Simulation summary

We ran TASK on beta-caesium lead bromide and found that its electron effective mass m* is 0.27 mₑ.
When VCo₂ (Immm) is calculated with WC, the net spin moment is 0.41 μB/atom.
When Ti₃VC₂P₂ (P3m1) is calculated with PET-OMat-S (machine-learned potential), the cell volume per atom is 12.2 Å3/atom.
We ran r2SCAN meta-GGA on Y₄Zn₃Ga (R3̄m) (pressure: 2 GPa) and found that its DOS near E_F (about ±0.2 eV) is 0.774 states/eV per atom.
We ran DFT (PBEsol) on Mg₃S₂Te (P3̄m1) (ε = -3% along [112̄0], all other strain components zero) and found that its theoretical VBM–CBM gap is 0.00 eV.
When ZrNb₂Si₂C₅ (P3m1) (ordered, space group P3m1, 20% unlike pairs) is calculated with r2SCAN meta-GGA, the DOS near E_F (about ±0.4 eV) is 0.272 states/eV per atom.
When Cd₃Zn₂Te₄Se (Cm) (pressure: 6 GPa) is calculated with DFT (PBEsol), the hole conductivity effective mass (directional harmonic mean) is 0.182 mₑ.
We ran PBEsol+DMFT on Mn₂Cu₉Sb (P4/mmm) and found that its largest long-lived d-shell local moment in the paramagnetic state is 3.597 Bohr magnetons and its highest instantaneous on-site magnetic moment of the d electrons is 3.712 Bohr magnetons.